DFT results

PBEsol predicts that Cr8B3C (space group C2) has a density of states within about 0.4 eV of the Fermi level of 0.800 states/eV per atom and an energy of mixing from Cr2B and Cr2C in the Fddd structure of -11.67 meV/atom.
LDA gives Y2Sc6O (space group Fm-3m) a density of states within about 0.4 eV of the Fermi level of 1.493 states/eV per atom.
rev-vdW-DF2 predicts that a V(S)× center (site 4 of 4) in ordered SnSSe0.75Te0.25 (space group Pm) (24-atom supercell) has a density of states within about 0.4 eV of the Fermi level of 0.149 states/eV per atom.
r2SCAN predicts that an Al(Ni)× center in Hf2NiAl3 (space group P63/mmc) (36-atom supercell) has a density of states within about 0.4 eV of the Fermi level of 0.711 states/eV per atom.
r2SCAN predicts that V6AlSn (space group Pm-3) has a density of states within about 0.4 eV of the Fermi level of 1.099 states/eV per atom, a spin polarisation near the Fermi level of -24.02 %, a largest spin moment on one atom of 0.341 μB and an energy of mixing from V3Sn and V3Al in the Pm-3n structure of 4.714 meV/atom.
PBEsol predicts that Cu substituting for Au in CoAuSn2 (space group P-3m1) (25% Cu) has a density of states within about 0.4 eV of the Fermi level of 0.613 states/eV per atom.
vdW-DF2 predicts that a Sc(Y) center in YPtCuGa2 (space group P4/nmm) (1/6 substitution) has a density of states within about 0.4 eV of the Fermi level of 0.540 states/eV per atom.
HSE06 predicts that Sc4SnC2Sb (space group P-6m2) has a density of states within about 0.4 eV of the Fermi level of 0.255 states/eV per atom.
r2SCAN predicts that an Au(Pt) center (site 3 of 4) in Pt9InSn2 (space group P4/mmm) (1/36 substitution) has a density of states within about 0.4 eV of the Fermi level of 0.409 states/eV per atom.
optB88-vdW predicts that Y5Si3 (space group P63/mcm) has a density of states within about 0.4 eV of the Fermi level of 0.655 states/eV per atom.
r2SCAN gives an Ag(Zn)× center (site 2 of 4) in AgZn7Ga4 (space group P-3m1) (48-atom supercell) a density of states within about 0.4 eV of the Fermi level of 0.304 states/eV per atom.
rev-vdW-DF2 gives a Si(Ge)× center (14-fold site) in Ta2WGe3Si3 (space group C2) (27-atom supercell) a density of states within about 0.4 eV of the Fermi level of 0.294 states/eV per atom.
optPBE-vdW gives Co3Pd (space group P-6m2) a density of states within about 0.4 eV of the Fermi level of 1.009 states/eV per atom, a spin polarisation near the Fermi level of -58.71 % and a largest spin moment on one atom of 1.704 μB.
PBEsol gives vanadium at the W position (next to 8 W) in Ta4W5 (space group I4/mmm) (1/15 substitution) a density of states within about 0.4 eV of the Fermi level of 0.720 states/eV per atom.
r2SCAN predicts that a Ti(Y) center in Y2ScTe2 (space group P4/mbm) (1/12 substitution) has a density of states within about 0.4 eV of the Fermi level of 0.868 states/eV per atom.
r2SCAN gives Sn substituting for Ga (site 2 of 3) in In3Ga3N4As2 (space group P3m1) (1 in 9) a density of states within about 0.4 eV of the Fermi level of 0.161 states/eV per atom.
HSE06 gives a La(Mg)× center in MgLaPt4Al2 (space group R-3m) (32-atom supercell) a density of states within about 0.4 eV of the Fermi level of 0.351 states/eV per atom.
WC predicts that WPt6Ag (space group P4/mmm) has a density of states within about 0.4 eV of the Fermi level of 0.710 states/eV per atom.
r2SCAN gives a C(N) center (next to 4 Hf and 2 Zr) in ordered Hf0.5Zr0.25Ti0.25N (space group P4/mmm) (1/16 substitution) a density of states within about 0.4 eV of the Fermi level of 0.375 states/eV per atom.
HSE06 gives a neutral Ba vacancy (site 1 of 2) in Ba6PtAu2Zn (space group R3) (30-atom cell) a density of states within about 0.4 eV of the Fermi level of 0.640 states/eV per atom.
LDA gives a Mg(Pt) center in 1T-platinum diselenide (space group P-3m1) (11.1% Mg-doped) a density of states within about 0.4 eV of the Fermi level of 0.310 states/eV per atom.
LDA predicts that MgIr2O6 (space group P42/mnm) has a density of states within about 0.4 eV of the Fermi level of 0.511 states/eV per atom.
HSE06 gives an Y(Ga)× center in SrYGa (space group P4/nmm) (24-atom supercell) a density of states within about 0.4 eV of the Fermi level of 0.526 states/eV per atom.
optPBE-vdW predicts that Ti3Pt (space group Pm-3n) has a density of states within about 0.4 eV of the Fermi level of 1.271 states/eV per atom.
N12 gives Ru3Co3Ge2Si4 (space group Amm2) a density of states within about 0.4 eV of the Fermi level of 0.579 states/eV per atom, a spin polarisation near the Fermi level of 0.10 % and a largest spin moment on one atom of 0.683 μB.
mBEEF predicts that a Hg(Zn) center in Rh3Zn (space group I4/mmm) (1/8 substitution) has a density of states within about 0.4 eV of the Fermi level of 0.795 states/eV per atom.
PBEsol predicts that V4Cr3Mo2 (space group Cm) has a density of states within about 0.4 eV of the Fermi level of 0.763 states/eV per atom and an energy of mixing from V4Mo5 and V4Cr5 in the C2/m structure of 27.90 meV/atom.
r2SCAN gives a V(Al)× center (4-fold site) in Ti2CoAl2 (space group I4mm) (25-atom supercell) a density of states within about 0.4 eV of the Fermi level of 0.797 states/eV per atom.
BEEF-vdW predicts that ordered Ag2Te0.5Se0.5S2 (space group Cm) has a density of states within about 0.4 eV of the Fermi level of 0.477 states/eV per atom.
LDA predicts that a Ti(Y) center in Y2Pt2Pd4B (space group I4/mmm) (25% Ti-doped) has a density of states within about 0.4 eV of the Fermi level of 0.636 states/eV per atom, a spin polarisation near the Fermi level of 18.97 %, a net spin moment of the cell of 0.896 μB and a largest spin moment on one atom of 0.502 μB.
r2SCAN predicts that Y4CSeS2 (space group P2/m) has a density of states within about 0.4 eV of the Fermi level of 0.274 states/eV per atom.
r²SCAN+rVV10 predicts that MgNi3B (space group Pm-3m) (remark: doubtful: the average over energy may be far from the value at the Fermi level itself, and can even change the other way) has a density of states within about 0.4 eV of the Fermi level of 0.534 states/eV per atom.